DFT results

According to DFT-r2SCAN, MgHfPtZn (space group #216) has a compression modulus of 134 GPa.
At the DFT-r2SCAN level, AgInGa11 (space group C2/m) shows an imaginary dielectric function ε2 (interband only) at 3 eV of 8.1 and an imaginary dielectric function ε2 (interband only) at 5 eV of 1.8.